We ran r²SCAN + harmonic transition-state theory on V_O near the amorphous-Al2O3/ZnO(11-20) interface (3.8 Å into the ZnO from interface 1, total charge +1, reaction: H in the O vacancy → the vacancy + H on a nearby anion) (remark: one path at one site in one model; the products have a lower arrangement; only H's modes are counted; no tunnelling; not checked against measurements) and found that its kinetic isotope effect on the reverse rate constant, k_H/k_D, at 125 °C is 5.1 and its kinetic isotope effect on the reverse rate constant, k_H/k_D, at 400 °C is 2.7.
When a Si DB (Si_3 back-bonded) near SiO2/Si0.75Ge0.25(001), with Si0.75Ge0.25 strained to Si (0.8 Å into the Si0.75Ge0.25 from interface 2, total charge 0, reaction: Si• + H2 → Si-H + H) is calculated with r²SCAN + harmonic transition-state theory (remark: one path at one site in one model; the released atom ends up bonded, not free; an end point may not be fully relaxed; the path dips below its end; only H's modes are counted; no tunnelling; the same calculation in HSE06 missed its lab check), the kinetic isotope effect on the reverse rate constant, k_H/k_D, at 125 °C is 2.6 and the kinetic isotope effect on the reverse rate constant, k_H/k_D, at 400 °C is 1.8.
We ran r²SCAN + harmonic transition-state theory on an N dangling bond (backed by three Ga) near the interface of Al2SiO5 on GaN(0001) (1.1 Å into the GaN from interface 2, the N face, (000-1), of GaN against Al2SiO5, total charge +1, reaction: among the atoms of N-H + H on an anion, a step that breaks N-H, Al-O, O-H, O-Al, Al-O and Al-O and forms N-H, Al-O, O-Al, Al-O, O-Al and O-H) (remark: one path at one site in one model; a more direct path may be much lower; an end point may not be fully relaxed; more than one step, with one saddle converged; only H's modes are counted; no tunnelling; not checked against measurements) and found that its kinetic isotope effect on the reverse rate constant, k_H/k_D, at 125 °C is 4.3 and its kinetic isotope effect on the reverse rate constant, k_H/k_D, at 400 °C is 2.6.
When a Ge dangling bond with three Ge back-bonds in the near-interface region of Ge(001) covered by GeO2 (1.5 Å into the Ge from interface 2, total charge 0, reaction: Ge-H → bare Ge + H in a nearby bond) is calculated with r²SCAN + harmonic transition-state theory (remark: one path at one site in one model; may include a change elsewhere in the stack; more than one step, with one saddle converged; the products have a lower arrangement; only H's modes are counted, with one too many at the saddle; no tunnelling; not checked against measurements), the kinetic isotope effect on the reverse rate constant, k_H/k_D, at 125 °C is 0.9 and the kinetic isotope effect on the reverse rate constant, k_H/k_D, at 400 °C is 0.9.